## Ge2SeTe, Li at the Ge position (3-fold site) in a sheet, with 25% lithium
SCAN results
computed largest spacing between adjacent energy levels near the Fermi level: 0.239 eV
computed energy of the lowest unoccupied state relative to the highest occupied state: 0.000 eV

## P8Se11S (P1)
rev-vdW-DF2 results
remark: doubtful: it relaxed to a cell whose proportions differ from the given one's by over 8%
direction-averaged hole mass mh (harmonic mean): 0.849 m_0
alloy formation enthalpy from the P21/c parent compounds P2S3 and P2Se3: -2.359 meV/atom

## Hf2ZrS2Se4 (C2/m), isolated sheet, thickness 1 layer
vdW-DF-C09 results
electron affinity χ: 5.09 eV

## Ta2Ti2Mo5 (Fmm2)
DFT-r2SCAN results
crystal density: 10.65 g/cc
mean nearest-neighbour (NN) spacing: 2.687 Å
lattice parameter a: 4.565 Å
lattice parameter b: 13.43 Å
c-axis lattice parameter: 9.543 Å
mean interatomic distance between titanium and its 14 nearest neighbouring atoms: 2.959 Å

## Cs2Al2P2S (C2/m), (010) surface, 5.9 Å film
DFT (LDA) results
electron affinity χ: 2.54 eV

## Zr2TiSn2Se10 (C2/m), neutral Ti-on-Zr antisite, 30-atom cell
rVV10 results
density of states N(E) averaged over approximately EF ± 0.4 eV: 0.230 states/eV per atom

## ZrV3C4(11-20) surface (R-3m), 7.5 Å slab
DFT-r2SCAN results
E_surf: 2.91 J/m2

## Sn2Ge13Si (Cm)
DFT-HSE06 results
density of states N(E) averaged over approximately EF ± 0.4 eV: 0.021 states/eV per atom

## Fe3RuGa2 (P1)
PET-OMat-S (machine-learned potential) results
average volume per atom: 13.0 A^3/atom

## LaPdGeN (P4/nmm), C at the N position, 1 of 8 replaced
r²SCAN+rVV10 results
density of states N(E) averaged over approximately EF ± 0.4 eV: 0.358 states/eV per atom

## NaMoO2 (P-1), neutral O vacancy (site 4 of 4), 32-atom cell
DFT-HSE06 results
computed largest spacing between adjacent energy levels near the Fermi level: 1.049 eV
computed energy of the lowest unoccupied state relative to the highest occupied state: 1.049 eV

## SrZnGa2 (Cmcm)
DFT-PBEsol results
lowest optical phonon frequency at Γ (imaginary shown as negative): 71.18 cm⁻¹

## La3Pd2Ag(11-20) surface (R-3c), 11.5 Å slab
r²SCAN+D3(BJ)-ATM results
density of states N(E) averaged over approximately EF ± 0.2 eV: 0.963 states/eV per atom

## NbAu4(110) surface (I4/m), 13.5 Å slab
DFT-r2SCAN results
density of states N(E) averaged over approximately EF ± 0.2 eV: 0.564 states/eV per atom

## Ir (C2/m), neutral Ir vacancy (site 1 of 2), 27-atom cell
DFT-PBEsol results
density of states N(E) averaged over approximately EF ± 0.4 eV: 1.078 states/eV per atom

## L12-ordered CoPt3, Bi at the Pt position, 1 of 24 replaced
DFT-HSE06 results
remark: doubtful: it includes the strain energy of another functional's geometry
substitutional energy: 0.49 eV

## Ag4CuIn3(11-20) surface (P3m1), 7.7 Å slab
DFT-HSE06 results
remark: doubtful: it includes the strain energy of another functional's geometry
E_surf: 0.55 J/m2

## InAlN2 (Pmm2), Si substituting for In (site 1 of 2), 1 in 12
DFT-PBEsol results
computed largest spacing between adjacent energy levels near the Fermi level: 1.032 eV
computed energy of the lowest unoccupied state relative to the highest occupied state: 0.000 eV
lab value: Al0.5In0.5N (alloy, wurtzite, P63mc): optical gap 2.56 eV (film, sputtered on sapphire, degenerate n-type 10^20-10^21 cm-3, Burstein-Moss shifted)

## YScN2 (C2), neutral Y-on-Sc antisite (site 1 of 3), 36-atom cell
CAM-B3LYP results
computed largest spacing between adjacent energy levels near the Fermi level: 3.790 eV
computed energy of the lowest unoccupied state relative to the highest occupied state: 3.790 eV

## InGaAlP3 (P2_1)
DSH results
computed largest spacing between adjacent energy levels near the Fermi level: 2.458 eV
computed energy of the lowest unoccupied state relative to the highest occupied state: 2.458 eV

## BaPt4In6 (P-6m2), neutral In on the Pt site (8-fold site), 33-atom cell, chemical potentials of the pure elements
DFT-PBEsol results
energy of formation: 1.08 eV

## MgZnS2(110) surface (I-42d), 9.8 Å slab
PBEsol+D3(BJ) results
E_vac − E_VBM: 6.20 eV

## Pb3SnSSe3 (Amm2), neutral missing Se atom (next to 4 Pb and 2 Sn), 32-atom cell, chemical potentials of the pure elements
LAK results
remark: doubtful: it includes the strain energy of another functional's geometry
energy of formation: 2.01 eV

## Hf2NbC3 (P-3m1), neutral Nb on the Hf site, 24-atom cell, chemical potentials of the pure elements
PET-OMAD-S (machine-learned potential) results
energy of formation: 0.71 eV